With r2SCAN meta-GGA, we obtain for hexagonal ZnO (P63mc) in which La substitutes for 1.39% of the Zn (dopant concentration 5.9×10²⁰ cm⁻³) (periodic dopants in the neutral charge state, lattice vectors of the r2SCAN-relaxed undoped host, spin-orbit effects omitted) (remark: the same calculation in HSE06 missed its lab check) a cc component of the optical mass tensor for undoped host bands rigidly filled to the same electron density of 0.385 m0 and an in-plane (⊥ c) electron optical mass for the rigid-band host at equal carrier concentration of 0.401 m0.
Calculations on O-site-doped InGaZnO4 (R3m, Br/(Br + O) = 1.56 at.%, N_Br = 7.7×10²⁰ cm⁻³) (Ga and Zn in separate layers, periodic neutral dopants, site beside 1 Ga and 3 Zn, undoped r2SCAN lattice, no SOC) with LAK on r²SCAN geometries (remark: the same calculation in HSE06 missed its lab check) yield a cc component of the optical mass tensor for undoped host bands rigidly filled to the same electron density of 0.400 m0 and an in-plane (⊥ c) electron optical mass for the rigid-band host at equal carrier concentration of 0.391 m0.
Calculations on ZnO (space group P63mc) doped with 2.6×10²¹ cm⁻³ Hf (6.25% of the Zn sublattice) (periodic doping, neutral charge state, lattice vectors held at pristine r2SCAN values, 3m symmetry at the dopant, SOC off) with HSE06 on r²SCAN geometries (remark: this method missed its lab check; another form is close in energy, and other methods may prefer it) yield a cc component of the optical mass tensor for undoped host bands rigidly filled to the same electron density of 0.639 m0 and an in-plane (⊥ c) electron optical mass for the rigid-band host at equal carrier concentration of 0.683 m0.
With r2SCAN meta-GGA, we obtain for Si3Ge (P-4m2) with Zn on 2.08% of the Si sites (7.5×10²⁰ cm⁻³) (ordered alloy, periodic array of neutral dopants, site beside 2 Si and 2 Ge, at the undoped r2SCAN lattice, site symmetry mm2, no spin-orbit coupling) (remark: the same calculation in HSE06 missed its lab check; another form is close in energy, and other methods may prefer it) a rigid-band optical effective mass of the undoped host along the c axis at the same hole density of 0.374 m0 and an optical effective mass in the plane normal to c of the pure host with the Fermi level rigidly shifted to give the same hole density of 0.373 m0.